antifluorite Mg₂Ge was studied in r²SCAN+rVV10, where its magnetic moment equals 0.0 Bohr magnetons per atom.
Within r²SCANh, CdZn3S4 in Pmn21 is found to have a magnetic moment of 0.0 Bohr magnetons per atom.
CeTe₂I₂ in C2/m was studied in r²SCAN+rVV10 (remark: the magnetic order is undecided), where its magnetic moment equals 0.0 Bohr magnetons per atom.
Within r²SCAN+rVV10, Hg₃SeF₄ in Cc is found to have a magnetic moment of 0.0 Bohr magnetons per atom.
Ca12Be17O29 in F-43m was studied in r2SCAN, where its magnetic moment equals 0.0 Bohr magnetons per atom.
Within r2SCAN, HfTi3N in Pm is found to have a magnetic moment of 0.0 Bohr magnetons per atom.
Within r2SCAN, Pd₃Se₂ in R32 is found to have a magnetic moment of 0.0 Bohr magnetons per atom.
Within r²SCAN+U, MnSnF₄ in P-1 is found to have a magnetic moment of 0.0 Bohr magnetons per atom.